Simulation summary

Q: What does harmonic transition-state theory on optB88-vdW//rev-vdW-DF2 give for decomposition of adsorbed CHCCCHCHC to adsorbed CHCHCCCH and adsorbed atomic carbon on Ni/Si-terminated NiSi(111) (remark: the same calculation in rev-vdW-DF2 missed its lab check on barriers)?
A: The lg(k_fwd/s⁻¹) at 200 °C is -0.1, the lg(k_fwd/s⁻¹) at 300 °C is 2.3 and the lg(k_fwd/s⁻¹) at 400 °C is 3.9.

Task: estimate the harmonic transition-state theory on rev-vdW-DF2 result for the reaction Al(CH3)3Cl* + TiCpCl2* → Ti(CH3)CpCl2* + Al(CH3)2Cl* on Al-terminated γ-TiAl(110) (remark: this method missed its lab check on barriers; a lower minimum lies just before the saddle; only an estimate, as no saddle converged).
Answer: log10 of the site-normalized forward rate constant in s⁻¹ at unit coverages, 200 °C -1.6, log10 of the site-normalized forward rate constant in s⁻¹ at unit coverages, 300 °C 1.2 and log10 of the site-normalized forward rate constant in s⁻¹ at unit coverages, 400 °C 3.2

Task: estimate the harmonic transition-state theory on RPBE//rev-vdW-DF2 result for Al(C2H5)3(ads) → Al(C2H5)2(ads) + C2H5(ads) on mixed-terminated (Al/Co) CoAl(110) (remark: no saddle, as the path falls straight to the products).
Answer: lg(k_fwd/s⁻¹) at 200 °C 11.8, lg(k_fwd/s⁻¹) at 300 °C 11.8, lg(k_fwd/s⁻¹) at 400 °C 11.9, log10 kb (s⁻¹ per site, unit coverages) at 300 °C 7.9 and log₁₀ of the surface reaction probability per collision from the gas phase at 300 °C -4.9

Q: What does harmonic transition-state theory on rev-vdW-DF2 give for oxygen loss from adsorbed MoOCl2 (MoOCl2* → MoCl2* + O*) on the Mo/Si-terminated (110) slab of tetragonal MoSi2 (remark: this method missed its lab check on barriers)?
A: The lg(k_fwd/s⁻¹) at 200 °C is 5.1, the lg(k_fwd/s⁻¹) at 300 °C is 6.6, the lg(k_fwd/s⁻¹) at 400 °C is 7.6 and the log10 kb (s⁻¹ per site, unit coverages) at 300 °C is 7.5.

Task: estimate the harmonic transition-state theory on RPBE//rev-vdW-DF2 result for the surface step Ru(C2H5)Cl3* + H* ⟶ RuCl3* + C2H6* on RuAl(100) terminated by Al (remark: a lower minimum lies just before the saddle).
Answer: log10 of the site-normalized forward rate constant in s⁻¹ at unit coverages, 200 °C 9.0, log10 of the site-normalized forward rate constant in s⁻¹ at unit coverages, 300 °C 9.8 and log10 of the site-normalized forward rate constant in s⁻¹ at unit coverages, 400 °C 10.4

Q: What does harmonic transition-state theory on rev-vdW-DF2 give for NH2(ads) → NH(ads) + H(ads) on Si-terminated CoSi2(111) (remark: this method missed its lab check on barriers)?
A: The lg(k_fwd/s⁻¹) at 200 °C is -1.0, the lg(k_fwd/s⁻¹) at 300 °C is 1.5, the lg(k_fwd/s⁻¹) at 400 °C is 3.3 and the log10 kb (s⁻¹ per site, unit coverages) at 300 °C is 7.4.

Task: estimate the harmonic transition-state theory on optB88-vdW//rev-vdW-DF2 result for the surface dissociation step CH3CH* + * → CH2CH* + H* on Al/Rh-terminated RhAl(110) (remark: the same calculation in rev-vdW-DF2 missed its lab check on barriers).
Answer: lg(k_fwd/s⁻¹) at 200 °C 7.7, lg(k_fwd/s⁻¹) at 300 °C 8.5, lg(k_fwd/s⁻¹) at 400 °C 9.1 and log10 kb (s⁻¹ per site, unit coverages) at 300 °C 5.6

Q: What does harmonic transition-state theory on RPBE//rev-vdW-DF2 give for CH2C(C)CH* → CH2C(C)C* + H* on Ru(10-15)?
A: The lg(k_fwd/s⁻¹) at 200 °C is 7.4, the lg(k_fwd/s⁻¹) at 300 °C is 8.5, the lg(k_fwd/s⁻¹) at 400 °C is 9.2 and the log10 kb (s⁻¹ per site, unit coverages) at 300 °C is 7.2.